First-principles data

Crystal & System & Method & Remark & Result \\
\hline
a free-standing (-111) film of 6 cation layers cut from monoclinic (P21/c) ZrO2 & with 2 H2O taken up on each face, doped with 1 Ge for Zr per 44 Å² cell, dopants in the second cation layer & PBEsol on r2SCAN+rVV10 geometries & not checked against measurements & Ge solution energy with rutile GeO₂ as reactant and monoclinic ZrO₂ as product 0.882 eV per Ge \\
free-standing (010) slab of polar orthorhombic (Pca21) Hf₀.₅Zr₀.₅O₂ with 6 cation layers & polar axis c, Hf and Zr in alternate planes, 2×1 cell, bare, doped with 1 Ge for Hf per 53 Å² cell, dopants in the outermost cation layer & PBEsol on r2SCAN+rVV10 geometries & not checked against measurements & Ge solution energy with rutile GeO₂ as reactant and monoclinic HfO₂ as product -0.324 eV per Ge; doping-induced change in the vacuum level difference (dopant-side surface minus opposite surface) -0.23 eV \\